At the DFT-PBEsol level, orthorhombic CoCuV (Imm2) shows a DOS(E_F) of 0.719 states/eV per atom and a Fermi-surface average of v_F of 3.354 10⁵ m/s.
According to DFT-PBE, the (100) facet of tetragonal CdPbPt (P4/nmm) (film thickness 14.2 Å) (remark: doubtful: the k-mesh, or the interpolation on it, may be too coarse) has a DOS(E_F) of 0.481 states/eV per atom.
At the WC level, a (001) film of ReW2 (slab thickness ca. 13 Å, Miller indices {110} in the underlying cubic lattice, V substitution at the outermost W positions) shows a DOS(E_F) of 0.835 states/eV per atom.
At the PBE+D3(BJ) level, monoclinic FeNbSe4 (Cm) shows a DOS(E_F) of 0.321 states/eV per atom.
At the DFT-r2SCAN level, the (10-11) facet of hexagonal Ag3Li (P63/mmc) (film thickness 10.1 Å) shows a DOS(E_F) of 0.256 states/eV per atom.
According to DFT (LDA), the (001) facet of B11 CuTi (film thickness 17.5 Å) has a DOS(E_F) of 1.008 states/eV per atom.
According to DFT-PBEsol, the (110) facet of orthorhombic Al4AuCu (Cmme) (film thickness 6.6 Å) (remark: doubtful) has a DOS(E_F) of 0.292 states/eV per atom.
According to DFT-PBEsol, the (010) facet of orthorhombic Si2Ti (Immm) (film thickness 15.4 Å) has a DOS(E_F) of 0.571 states/eV per atom.
According to r2SCAN+rVV10, monoclinic CuO2Sn (Cm) has a DOS(E_F) of 0.261 states/eV per atom.
At the DFT-PBEsol level, the (110) facet of tetragonal CoFe2Mn (P4/mmm) (film thickness 5.9 Å) shows a DOS(E_F) of 1.218 states/eV per atom, a spin polarization around the Fermi energy of 15.55 % and a largest single-site spin moment (m_max) of 2.904 μ_B.
According to WC, hexagonal Se2Ta (P63/mmc) has a DOS(E_F) of 0.932 states/eV per atom.
At the DFT-PBEsol level, Mn3Pt (P63/mmc) shows a DOS(E_F) of 0.485 states/eV per atom.
According to RPBE, the (010) facet of marcasite FeTe2 (film thickness 9.4 Å) (remark: doubtful) has a DOS(E_F) of 0.833 states/eV per atom.
At the PBEsol+SOC level, the (111) facet of fcc Rh (film thickness 6.5 Å) shows a DOS(E_F) of 1.515 states/eV per atom.
At the DFT-PBEsol level, the (001) facet of orthorhombic CuW (Cmme) (film thickness 8.0 Å) (remark: doubtful) shows a DOS(E_F) of 0.749 states/eV per atom.
At the r2SCAN+rVV10 level, a sheet of monoclinic CuI6Ni2 (C2/m) (number of layers: 1) (remark: not the ground state) shows a DOS(E_F) of 0.454 states/eV per atom, a spin polarization around the Fermi energy of 4.79 % and a largest single-site spin moment (m_max) of 1.359 μ_B.